{"formula": "aqueous [Zr(C5HF6O2)(OH)3(H2O)]", "case": "distorted octahedral, singlet, ligand bound by 2 carbonyl O; ligand, in any protonation state: hexafluoroacetylacetonate", "xc": "ωB97M-V/SMD//B3LYP-D4 with no outer waters", "Zr IAO atomic charge [e]": 1.71, "intrinsic atomic orbital charge on the hexafluoroacetylacetonate ligand [e]": -0.54, "net IAO charge on the coordinated water molecule [e]": 0.17, "average intrinsic atomic orbital (IAO) charge per OH ligand [e]": -0.45, "max q_IAO(H) [e]": 0.440}
{"formula": "transfer of one hydrogen atom from HCOOH* to the surface, leaving COOH*, on Rh(111) initially covered with 1.9 Cp rings/nm²", "case": "lateral cell area: 1.57 nm²", "xc": "harmonic transition-state theory on r2SCAN+rVV10//rev-vdW-DF2", "remark": "the same calculation in rev-vdW-DF2 missed its lab check on clean surfaces' barriers; an adsorbed state may be short-lived; the slab's lower magnetic state isn't used", "log₁₀ of the forward rate constant k_f (s⁻¹) at 200 °C": 9.4, "log₁₀ of the forward rate constant k_f (s⁻¹) at 300 °C": 10.0, "log₁₀ of the forward rate constant k_f (s⁻¹) at 400 °C": 10.4}
{"formula": "the reaction Ru(C2H5)Cp(CO)2* → Ru(C2H5)Cp(CO)* + CO* on Ru(0001) precovered with 7.5 NH per nm²", "case": "1.59 nm² cell", "xc": "harmonic transition-state theory on optB88-vdW//rev-vdW-DF2", "remark": "the same calculation in rev-vdW-DF2 missed its lab check on clean surfaces' barriers; the layer has a lower arrangement that the search missed; may be too fast, as any rise to the separated fragments isn't counted", "log₁₀ of the forward rate constant k_f (s⁻¹) at 200 °C": 10.9, "log₁₀ of the forward rate constant k_f (s⁻¹) at 300 °C": 11.2, "log₁₀ of the forward rate constant k_f (s⁻¹) at 400 °C": 11.5, "log10(reaction probability per collision from the gas) at 300 °C, site blocking by the layer ignored": 0.0}
{"formula": "fluorinated m-HfO2(-111) slab with F coverage of 18.3 nm⁻²", "case": "one impact of a neutral 50 eV Kr atom, at normal incidence onto a 0 K slab, aimed 0.1 Å from the highest Hf, flight line 0.54 Å from F (1.8 Å above the top) and 0.10 Å from Hf (at the top), depth below the top host atom, heights above it negative", "xc": "r2SCAN molecular dynamics", "remark": "one trajectory, not a mean", "E_kin of the projectile at 1.2 fs [eV]": 50.01, "E_kin of the projectile at 7.3 fs [eV]": 49.85, "E_kin of the projectile at 13.4 fs [eV]": 48.01, "E_kin of the projectile at 19.8 fs [eV]": 38.04, "E_kin of the projectile at 27.6 fs [eV]": 23.32, "E_kin of the projectile at 36.5 fs [eV]": 16.27}
{"formula": "amorphous In-Zn oxide (In:Zn = 2:1)", "case": "In atom (bonded to 5 O at 2.04 to 2.22 Å), defect-free, quenched sample 6", "xc": "r²SCAN", "remark": "such values missed their lab check, which had only other elements; a learned potential made the glass; the sign means little, as η is near 1", "QCC C_Q for In-115 [MHz]": -108, "η_Q": 0.92}
{"formula": "amorphous InGaZnO4", "case": "O atom (bonded to 1 In, 1 Ga and 1 Zn; 3.39 Å from the defect) at an O vacancy with one H 3.4 Å away (charge -1; as H on metal; the missing O was bonded to 3 In and 1 Ga; the metals nearest to the vacant site are Ga at 1.5 Å, Zn at 1.9 Å, Ga at 2.2 Å, Zn at 3.2 Å and Ga at 3.3 Å)", "xc": "LAK on r2SCAN geometries", "remark": "such values missed their lab check; a learned potential made the glass; metals trap two of the electrons, and in HSE06 such forms are almost never as stable as charge +1", "nuclear quadrupole coupling constant C_Q of ¹⁷O [MHz]": 3.95}
{"formula": "gas-phase dissociative ionization e⁻ + Te(NEt2)(OH) → Te(NEt2)⁺ + OH + 2 e⁻", "xc": "CCSD(T)//ωB97X-D3(BJ)", "remark": "not checked against measurements; a ground state's spin is unsure", "reaction threshold energy from thermochemistry at 0 K [eV]": 9.98}
{"formula": "single F adatom on clean InP(110)", "xc": "r2SCAN+rVV10", "nearest In neighbor distance in the transition-state geometry of the most favorable hop [Å]": 2.24, "height above the topmost atom of the clean surface at the saddle point of the lowest-barrier hop [Å]": 0.32, "q_Bader at the saddle point of the easiest hop [e]": -0.79, "magnitude of the Hirshfeld atomic spin population N↑ − N↓ of the adatom at the easiest hop's saddle point [Bohr magnetons]": 0.00}
{"formula": "WO3", "sg": "P21/c", "case": "arsenic-on-oxygen substitution (As_O), site 4e (2 × W, mean bond length 1.91 Å)", "xc": "HSE", "remark": "this charge state isn't settled", "nearest-neighbour As–O distance, charge state +7 [Å]": 1.78, "magnitude of the As displacement from its lattice site for defect charge +7 [Å]": 2.08}
{"formula": "PF3* → PF2* + F* on the Al-terminated Ni2Al3(10-11) surface", "xc": "harmonic transition-state theory on RPBE//rev-vdW-DF2", "remark": "no saddle, as the path falls straight to the products; further bonds break past the saddle", "log10 of the site-normalized backward rate constant in s⁻¹ at unit coverages, 300 °C": 4.8, "log10 of the reaction probability per gas-surface collision at 300 °C": 0.0}
{"formula": "*Mo(OH)Cl4 → *MoCl4 + *OH on the Si-terminated (110) facet of Mo5Si3", "xc": "optB88-vdW//rev-vdW-DF2", "remark": "the same calculation in rev-vdW-DF2 missed its lab check", "activation energy from the adsorbed reactant [eV]": 0.26}
{"formula": "(010)-oriented NiSi (Pnma axes, b shortest) with 21.3 oxygen atoms per square nanometer adsorbed on its previously bare surface", "case": "A = 1.13 nm² per surface cell", "xc": "r2SCAN+rVV10", "remark": "a rebuilt layer, which a real surface needn't reach; from a provisional projection; the starting surface has a lower form", "initial mean ICOHP of the Si–Ni back bonds that survive modification, for surface Si that ends up lifted and bonded to 2 added O [eV]": -1.99, "average ICOHP(Si–Ni) after modification over the back bonds that remain intact for a lifted surface Si bound to 2 added O [eV]": -2.74}